We ran PBE0-D3(BJ)//ωB97X-D3(BJ) on the gas-phase ion-pair formation e⁻ + Sn(hmds)(OH) → Sn(OH)⁺ + hmds⁻ + e⁻ (hmds: bis(trimethylsilyl)amido) (remark: not checked against measurements) and found that its reaction threshold energy from thermochemistry at 0 K is 7.72 eV.

When the gas-phase ligand-exchange reaction HfH3I + AlH3 → HfH4 + AlH2I is calculated with collision-limit rate theory on ωB97M-V//ωB97X-D3(BJ) (remark: not checked against measurements; no saddle was found, and the real rate may be far lower; the pair may be trapped as a complex), the base-10 logarithm of an upper limit to the limiting high-pressure rate constant k_∞ in cm³ molecule⁻¹ s⁻¹ at 100 °C is -16.7, the base-10 logarithm of an upper limit to the limiting high-pressure rate constant k_∞ in cm³ molecule⁻¹ s⁻¹ at 200 °C is -15.2, the base-10 logarithm of an upper limit to the limiting high-pressure rate constant k_∞ in cm³ molecule⁻¹ s⁻¹ at 300 °C is -14.2 and the base-10 logarithm of an upper limit to the limiting high-pressure rate constant k_∞ in cm³ molecule⁻¹ s⁻¹ at 400 °C is -13.5.